Simulation summary

B1 In1 P2 (R3m) was studied in PET-OMAD-S (machine-learned potential), where its lowest optical phonon frequency at Γ (imaginary shown as negative) equals 99.58 1/cm. Within HSE06@PBE, W2MoS4Se2 (Cm) is found to have a calculated band gap of 1.34 eV. Within PBEsol, Ga1 Li3 (Fm-3m) is found to have an average DOS within approximately ±0.2 eV of the Fermi level of 0.388 states/eV per atom and an average band velocity magnitude at EF of 8.226 10⁵ m/s. Within PBEsol, Al1 In1 N3 Sc1 (P3m1) is found to have a volume of 10.7 Å³/atom. Within PET-OMat-S (machine-learned potential), InGaAlAs3 (P3m1) is found to have a K0 of 57 GPa. In2AsP (P-4m2) (-2.4% biaxial strain in the (001) plane) was studied in PBEsol (remark: without LO-TO splitting), where its ω_max(Γ) equals 307 1/cm. Within r2SCAN, Mo1 Ni1 (P4/mmm) (+1.6% biaxial strain in the (001) plane, other dimensions held) is found to have an average nearest-neighbor distance ⟨dNN⟩ of 2.662 Å, a minimum first-shell distance around Ni of 2.662 Å and a longest Ni–neighbour distance in the first coordination sphere of 2.665 Å. ordered InSe0.75S0.25 (P3m1) was studied in r²SCAN+D3(BJ), where its volume equals 28.7 Å³/atom. double perovskite La2CrFeO6 (R-3) (-3% uniaxial strain along [1-100]) was studied in PBEsol, where its volume equals 11.5 Å³/atom. Within PW91, lanthanum indate (P3m1) is found to have a calculated band gap of 1.73 eV. ordered Cd0.5Zn0.5O (P3m1) was studied in PBE0, where its calculated lowest direct bandgap equals 1.920 eV. Sr2TiSnO6 (P4/mmm) (at 8 GPa) was studied in PBEsol, where its calculated lowest direct bandgap equals 2.390 eV. S1 Se1 V1 (P63mc) was studied in LDA, where its average DOS within approximately ±0.2 eV of the Fermi level equals 0.771 states/eV per atom. Within PBEsol0, anatase titania is found to have a calculated band gap of 4.25 eV. Experimentally, it has a band gap of 3.26 eV (anatase). As1 Cl1 Cu1 P1 (P3m1) (on the lattice of CuSbPCl) was studied in PBE+D3(BJ), where its lowest optical phonon frequency at Γ (imaginary shown as negative) equals 11.54 1/cm. In1 S6 Ti2 Tl1 (Pmm2) was studied in r2SCAN, where its calculated lowest direct bandgap equals 0.575 eV. Within PBE, Co6 Ta1 W1 (P4/mmm) (remark: doubtful: it includes the strain energy of another functional's geometry) is found to have a heat of formation of -0.13 eV atom⁻¹. Ga5Al3N8 (Cm) (-0.75% uniaxial strain along [001]) was studied in PBEsol, where its me* equals 0.23 m_e. Within LDA, Ga3AlO6 (Cm) (-2% uniaxial strain along [010]) is found to have a me* of 0.28 m_e. Mo1 S3 Te1 W1 (P3m1) was studied in PBE+D3(BJ), where its volume equals 18.8 Å³/atom. ordered InP0.5Sb0.5 (R-3m) was studied in PBEsol, where its volume equals 23.6 Å³/atom. Within MACE-MPA-0+D3(BJ) (machine-learned potential), orthorhombic-I hafnia (Pbca) is found to have a heat of formation of -3.79 eV atom⁻¹. When HfO2 (phase not stated) is measured, the formation enthalpy is -271.5 kcal/mol (298 K). WO3 (Cmcm) (+4.5% shear strain between [001] and [100]) was studied in GW (G₀W₀@PBE), where its calculated band gap equals 2.30 eV. When unstrained WO3 (P21/c) is measured, the band gap is 2.8 eV (approximate). Within CHGNet 0.3.0 (machine-learned potential), Cd1 Pd1 (P-6m2) (on the lattice of AgCd) is found to have a Hill shear modulus of 3.23 GPa, an aggregate Young's modulus Y (VRH) of 9.49 GPa, an elastic stiffness c11 of 58.93 GPa, an elastic stiffness c12 of 45.19 GPa, an elastic stiffness c13 of 44.05 GPa and an elastic stiffness c33 of 74.69 GPa. Within PBEsol, HgSc2S4 (P-42m) (remark: doubtful: it includes the strain energy of another functional's geometry) is found to have a heat of formation of -1.21 eV atom⁻¹. Within PBEsol, Ge1 N4 Si2 (Imma) (-1.6% biaxial strain in the (001) plane) is found to have a longest Ge–neighbour distance in the first coordination sphere of 1.991 Å and an ε⊥ (normal to the (001) plane) of 1.196 %. Within MACE-MPA-0+D3(BJ) (machine-learned potential), Pt1 S1 Se1 (P3m1) (P3m1 order with 38% unlike pairs) is found to have a heat of formation of -0.40 eV atom⁻¹. Within PBE, Al1 O6 Sm2 Ti1 (P4/mmm) (at 1.5 GPa) is found to have a net magnetic moment μ of 1.10 μB per atom. L12 AgPt3 (Pm-3m) was studied in r2SCAN, where its lattice constant a equals 3.972 Å, its density equals 18.36 g/cm³, its average nearest-neighbor distance ⟨dNN⟩ equals 2.809 Å, its minimum first-shell distance around Ag equals 2.809 Å and its longest Ag–neighbour distance in the first coordination sphere equals 2.809 Å. When AgPt3 (Pm-3m) is measured, a = 3.9 Å (AuCu3 I type (L1_2)). Within r2SCAN, Al1 Ga1 In2 Se6 (R3) (+2% uniaxial strain along [0001]) is found to have a volume of 23.6 Å³/atom. Within r2SCAN, Y2CoAg (P4/mmm) (on the lattice of Ca2CoAg) is found to have an average DOS within approximately ±0.2 eV of the Fermi level of 0.622 states/eV per atom, an average band velocity magnitude at EF of 5.158 10⁵ m/s, a spin polarization near EF of 15.05 % and a max. atomic spin moment ms of 1.480 Bohr magnetons. Ge2 Si1 (I-4m2) (-2% biaxial strain in the (110) plane) was studied in PBEsol, where its lowest optical phonon frequency at Γ (imaginary shown as negative) equals 74.68 1/cm.